Computed values

Task: estimate the r²SCAN+D3(BJ) result for In incorporated on the Ta sublattice in tantalum(IV) sulfide in R3̄m, #166 (1 in 8).
Answer: lattice constant a 3.427 Å, lattice constant c 35.70 Å, mean distance from the doped site to its 6 nearest neighbours 2.555 Å and change in volume per atom 2.954 %

Q: What does hybrid DFT (HSE06) give for a (10-10) film of CaSn2 (about 12 Å thick, with Ga for the outermost Sn) (remark: doubtful: this k-mesh is coarse for a metal)?
A: The work function is 3.94 eV.

Q: What does DFT-PBEsol give for Rb₂KTa₃O₉ in P3m1, #156?
A: The shear modulus (Hill average) is 56.19 GPa, the Young's modulus (Hill average) is 150.6 GPa, the elastic constant C11 is 281.0 GPa, the elastic constant C12 is 114.3 GPa, the elastic constant C13 is 84.58 GPa and the elastic constant C33 is 285.7 GPa.

Task: estimate the SG4 result for Ru₂NiAg in Cmmm, #65.
Answer: density of states within about 0.4 eV of the Fermi level 1.446 states/eV per atom

Q: What does DFT-PBEsol give for the neutral Li interstitial in Mn₃TeO₈ in P2, #3 (24-atom cell)?
A: The density of states within about 0.4 eV of the Fermi level is 0.419 states/eV per atom, the spin polarisation near the Fermi level is -17.27 %, the net spin moment of the cell is 18.83 μB and the largest spin moment on one atom is 2.782 μB.

Q: What does BLYP give for neutral Al on the Zr site in ZrTa₂Al₄ in I4/mmm, #139 (28-atom cell, from the pure elements) (remark: doubtful: it includes the strain energy of another functional's geometry)?
A: The defect formation energy is 2.53 eV.

Q: What does HSE12s give for the (101) surface of Ba2CaCu2ZnO6 in P4/mmm (7.3 Å film)?
A: The work function is 4.04 eV.

Task: estimate the DFT-PBEsol result for Zn₂PBr in I4̄2d, #122.
Answer: elastic constant C44 25.45 GPa, Poisson's ratio (Hill average) 0.325, longitudinal speed of sound in a polycrystal 4.114 km/s, transverse speed of sound in a polycrystal 2.095 km/s and elastic Debye temperature 246.2 K

Task: estimate the r²SCAN+D3(BJ)-ATM result for C incorporated on the O sublattice (site 1 of 4) in Ba₂ZnO₃ in C2/c, #15 (1 in 12).
Answer: net spin moment of the cell 2 μB and largest spin moment on one atom 1.034 μB

Q: What does optB88-vdW give for a neutral As-on-Ge antisite (site 3 of 3) in La2Pd4Ge3As in P4mm (30-atom cell, from the pure elements) (remark: doubtful: it includes the strain energy of another functional's geometry)?
A: The defect formation energy is -0.10 eV.

Task: estimate the hybrid DFT (HSE06) result for Sr₂CaTcO₆ in I4/m, #87.
Answer: density of states within about 0.4 eV of the Fermi level 0.436 states/eV per atom

Q: What does MACE-MPA-0 (machine-learned potential) give for Zr₈N₂O(010) in C2/m, #12 (7.6 Å film)?
A: The surface energy is 1.87 J/m².

Q: What does DFT-PBEsol give for CdSnHg₂Se₄ in Pmn2₁, #31?
A: The mean electron mass is 0.33 electron masses.

Q: What does DFT (r2SCAN) give for RuIr₃(112̄0) in R3̄m, #166 (12.1 Å film)?
A: The mean distance to the nearest neighbour is 2.618 Å, the distance between the film's outermost nuclei is 10.61 Å and the shortest distance between two atoms is 2.550 Å.

Q: What does r²SCAN+rVV10 give for Sc₂Sb₂SeS₅ in Pm, #6?
A: The energy of formation is -1.26 eV per atom.

Task: estimate the hybrid DFT (HSE06) result for a film with its surfaces parallel to the (101) planes of BaSr₂In₃ (about 8 Å thick ({310} on the underlying cubic axes), with Tl for the outermost In) (remark: doubtful).
Answer: work function 2.87 eV

Q: What does DFT (r2SCAN) give for Ni substituting for Pt (11-fold site) in Pt2Ge in P31m (1 in 18)?
A: The lattice constant a is 6.700 Å, the lattice constant c is 3.550 Å, the mean distance from the doped site to its 11 nearest neighbours is 2.773 Å and the change in volume per atom is -0.926 %.

Task: estimate the vdW-DF3-opt1 result for a 2D sheet of Ag₂TcI₆ in R3̄, #148 (1 layer).
Answer: work function 5.50 eV

Q: What does hybrid DFT (HSE06) give for ZrNiCuAl(112̄0) in P6̄m2, #187 (8.3 Å film) (remark: doubtful: it includes the strain energy of another functional's geometry)?
A: The surface energy is 2.02 J/m².

Task: estimate the DFT (r2SCAN) result for Au₅Ag₄In₂(010) in Pbam, #55 (9.3 Å film).
Answer: work function 4.46 eV

Task: estimate the PBEsol+DMFT result for the (001) surface of Pt5Ni4 in C2/m (7.6 Å film).
Answer: largest lasting moment of a d shell in the paramagnet 0.586 μB, largest instantaneous moment of a d shell 1.071 μB and mass enhancement of the quasiparticles 1.822

Q: What does hybrid DFT (HSE06) give for a neutral vacancy on the S sublattice (site 2 of 6) in Pb₅Sn₃S₈ in Pmm2, #25 (32-atom cell) (remark: doubtful: the cells may differ in a second way, such as a distortion that only some of them made, so their differences needn't come from the stated change)?
A: The calculated widest gap near the Fermi level is 0.362 eV and the calculated gap between filled and empty levels is 0.362 eV.

Q: What does hybrid DFT (HSE06) give for LaScNiP₂(101̄0) in P6₃mc, #186 (10.4 Å film)?
A: The work function is 3.24 eV.

Q: What does r²SCAN+SOC give for the (001) surface of LaPtGe2 in Cmcm (11.0 Å film) (remark: doubtful: it includes the strain energy of another functional's geometry)?
A: The surface energy is 1.01 J/m².